{"formula": "AlB2-type YB2", "sg": "P6/mmm", "case": "+2% uniaxial strain along [11-20], other dimensions held", "xc": "LDA", "mean density of states in a window of roughly ±0.2 eV centred on EF [states/eV per atom]": 0.332, "average vF [10⁵ m/s]": 5.902, "ΔE vs. the undeformed cell [meV atom⁻¹]": 5.520, "uniaxial tensile stress (negative in compression) [GPa]": 7.458}
{"formula": "bcc elemental barium", "xc": "PBEsol+SOC", "mean density of states in a window of roughly ±0.2 eV centred on EF [states/eV per atom]": 1.309}